Crystal & System & Theory & Remark & Spin-spin dipolar zero-field splitting parameter D [MHz] & Unsigned ZFS E value (electron spin dipolar term only) [MHz] \\
\hline
sapphire (Al$_{2}$O$_{3}$) & substitutional C on the O site complexed with substitutional Si on the Al site, charge +1, spin 1, about C1 symmetry & r2SCAN on HSE06 geometries & such values missed their lab check; not corrected for spin contamination & 22368 & 187 \\